First-principles data

* a-Si3N4 slab terminated by NH2 (4.3 nm⁻²) and NH (4.3 nm⁻²), reaction Mo(PhEt)2 → Mo(PhEt)* + PhEt (Mo(PhEt)2 = bis(ethylbenzene)molybdenum) at a full inhibitor layer of butanal (bound by butanal → C4H8O*; 0.9 per nm²), 1.16 nm² cell: r2SCAN+rVV10 (remark: not checked against measurements; its edge-sharing tetrahedra may be unusually reactive; one patch of a glass that a learned potential made; the separated products may be too high; the slab has a lower form) reaction energy from the separated reactants to the separated products 1.49 eV